H2* → 2 H* on CHC-precovered Rh(111) (4.0 CHC/nm²), 1.01 nm² cell
functional: optB88-vdW//rev-vdW-DF2
remark: not checked against measurements; the surface itself rearranges; an adsorbed state may be short-lived
energy change of the surface reaction, each species adsorbed on its own: -0.76 eV